Within PET-OMat-S (machine-learned potential), the cadmium manganese sulfide Cd2MnS3 (P63mc) (remark: not the ground state) is found to have a lowest zone-centre optic mode frequency (negative when imaginary) of 24.65 cm^-1.